{"compound": "AlGa2P2Sb", "space_group": "No. 119", "system": "(100) slab, slab thickness = 6.1 Å", "method": "PET-OMAD-S (machine-learned potential)", "surface energy per unit area [J/m^2]": 0.8}
{"compound": "CoNiCu", "space_group": "I4mm", "system": "(110) surface, 7.1 Å film", "method": "DFT-PBE", "surface energy per unit area [J/m^2]": 2.0}
{"compound": "NiCo2Si6", "space_group": "No. 164", "system": "(10-10) slab, slab thickness = 13.1 Å", "method": "PET-OMat-S (machine-learned potential)", "surface energy per unit area [J/m^2]": 1.7}
{"compound": "C54 TiSi2", "space_group": "No. 70", "system": "(001) slab, slab thickness = 4.2 Å", "method": "DFT-PBEsol", "surface energy per unit area [J/m^2]": 2.1}
{"compound": "AlScMgO4", "space_group": "No. 160", "system": "(11-20) slab, slab thickness = 8.2 Å", "method": "PBE+D2", "remark": "doubtful: it includes the strain energy of another functional's geometry", "surface energy per unit area [J/m^2]": 1.5}
{"compound": "columbite TiO2", "system": "(001) slab, slab thickness = 9.8 Å", "method": "DFT-PBEsol", "surface energy per unit area [J/m^2]": 1.2, "measured": "TiO2 (rutile, P42/mnm): mean surface energy 2.2 J/m² (calorimetry)"}
{"compound": "rock-salt SnSe", "space_group": "Fm-3m", "system": "(110) surface, 10.5 Å film", "method": "r2SCAN+rVV10", "remark": "doubtful: it includes the strain energy of another functional's geometry", "surface energy per unit area [J/m^2]": 0.5}
{"compound": "MoTi", "space_group": "No. 65", "system": "(100) slab, slab thickness = 14.3 Å", "method": "DFT (LDA)", "surface energy per unit area [J/m^2]": 3.0}